According to r2SCAN+rVV10, HfO₂ + 3.12 at.% Ba (cation basis), orthorhombic Pbca, antipolar, with 1.56% of O sites empty to balance the dopant charge (+2% biaxial strain relative to the polar phase's (001) plane, lowest-energy orientation for this phase, one Hf₃₁BaO₆₃ SQS cell) has an effective CN of Ba of 7.4, an average bond length lav of Ba of 2.640 angstrom, an effective CN of Hf of 6.7, an average bond length lav of Hf of 2.140 angstrom, an effective CN of O of 3.3 and an average bond length lav of O of 2.139 angstrom.

At the r2SCAN+rVV10 level, a (110) superlattice of perovskite SrTiO3 and BaZrO3 (2 and 2 cation planes in turn, stress-free, space group P2) (remark: not checked against measurements; its symmetry isn't settled) shows an effective coordination number (ECN) of barium of 11.6, a largest barium shift from the ideal position of 0.14 angstrom, a mean distance between titanium and its coordinating neighbours of 1.934 angstrom, a shortest Ti bond length of 1.815 angstrom, an effective coordination number (ECN) of titanium of 5.2 and a largest titanium shift from the ideal position of 0.23 angstrom.